Calculated properties

DFT (PBEsol) predicts that the step along [-12-10] on the (10-10) surface of Co (P63/mmc) (unreconstructed, terrace ending in a close pair of planes, one layer high, from the vicinal (30-31) surface with terraces 11.9 Å wide, lowest-energy edge termination in PBEsol, whose least coordinated atom is Co with 8 neighbours) (remark: the same calculation in r2SCAN+rVV10 missed its lab check) has an E_step per period along the step of 319 meV and a step energy per unit length of 129.8 meV/Å.

DFT (PBEsol) predicts that the open step along [11-2] on the Ti-ended (111) surface of titanium mononitride (TiN) (Fm3̄m) (step one layer high on the unreconstructed (243) vicinal surface (terrace width 8.9 Å), edge termination ranked second in PBEsol energy at midway μ, least-coordinated atom Ti, 2-fold, same composition as bulk and terraces) (remark: the same calculation in r2SCAN+rVV10 missed its lab check; the unreconstructed terrace may be unstable against steps) has an E_step per period along the step of 679 meV and a step energy per unit length of 131.7 meV/Å.